First-principles data

formula, symmetry, system, functional, result
ZrAsSe, P4/nmm, -, r2SCAN+rVV10, volume 19.6 Å³/atom
La3Si2O, C2/c, -, DFT (r2SCAN), elongation of the equilibrium shape 1.05; flatness of the equilibrium shape 1.14; share of the equilibrium shape on its main form of face 26 %; mean surface energy of the equilibrium shape 0.796 J/m²; formation energy of a 5 nm particle -1.346 eV per atom; sphericity of the equilibrium shape 0.95
KTlCO3, C2/c, -, r2SCAN+rVV10, energy of formation -1.59 eV/atom
Be4Te3Se, P-4m2, point defect Bi_Se, "the study of a defect (r2SCAN, against HSE06's band edges, with one trapped carrier's self-interaction removed)", "defect's formation energy in mid-gap, under the growth that favours it 1.29 eV"
Cu2ZrCl6, P1, -, hybrid DFT (HSE06), calculated band gap 2.98 eV
Ca16Cr15MoO48, P-1, -, r2SCAN+U, shear modulus 105 GPa; Young's modulus 265 GPa
Nb3Te2, I4/mmm, -, optB86b-vdW, energy of formation -0.34 eV/atom
Mg4CdSe5, P3m1, point defect Li_Mg, "the study of a defect (r2SCAN+rVV10, against HSE06's band edges, with one trapped carrier's self-interaction removed)", "defect's formation energy in mid-gap, under the growth that favours it 0.06 eV"